We ran SevenNet-0 (machine-learned potential) on TaNbN2 in Pmm2, no. 25 (ordered Pmm2 structure with 33% unlike-atom pairs) and found that its ΔE relative to the Pmm2 ordered structure (25% unlike pairs) is -2.307 meV atom⁻¹.